DFT results

| Compound | Symmetry | Case | Method | Remark | Result | experiment |
|---|---|---|---|---|---|---|
| MgMnSe2 | P-4m2 | - | SevenNet-l3i5 (machine-learned potential) | - | volume per atom 27 Å^3/atom | - |
| Pb$_{2}$SnTiO$_{6}$ | P4mm, #99 | - | SevenNet-0 (machine-learned potential) | without LO-TO splitting | ω$_{max}$(Γ) 813 cm⁻¹ | - |
| ordered GaP$_{0.8}$As$_{0.2}$ | R3m, #160 | - | GGA-PBE | - | unit cell dimension a 3.927 Å; length of lattice vector c 48.09 Å; ρ$_{calc}$ 4.246 g/cc; average nearest-neighbor distance 2.391 Å | - |
| Al3AsSb2 | Imm2 | +2.4% biaxial strain in the (001) plane | LDA | - | unit cell dimension a 4.325 Å; b-axis lattice constant 12.96 Å; length of lattice vector c 5.805 Å; ρ$_{calc}$ 4.077 g/cc; average nearest-neighbor distance 2.539 Å; minimum distance from Sb to its nearest neighbors 2.652 Å | - |
| BiRuO$_{3}$ | P4mm, #99 | - | GGA-PBEsol | - | density of states N(E) averaged over approximately E$_{F}$ ± 0.2 eV 0.494 states/eV per atom | - |
| W3MoO12 | I4mm | +1% uniaxial strain along [110] | LDA | - | volume per atom 14 Å^3/atom | - |
| β1-Cu3Al | Fm-3m | - | GGA-PBE | - | calculated electronic band gap 0.0 eV | - |
| w-BN | P6$_{3}$mc, #186 | +0.75% (0001) biaxial strain | GGA-PBE | - | calculated electronic band gap 5.3 eV | unstrained BN (h-BN, P63/mmc): band gap 6.1 eV |